Calculated properties

gaseous Mo(NtBu)2Me2⁻, doublet, anion of: bis(tert-butylimido)dimethylmolybdenum
functional: ωB97X-D3(BJ)
central atom–ligand distance d(Mo–N): 1.770 Å
central atom–ligand distance d(Mo–C): 2.180 Å
angle between two Mo–C bonds: 89 °
min ∠C-Mo-N: 109 °
largest C–Mo–N bond angle: 110 °
angle between two Mo–N bonds: 124 °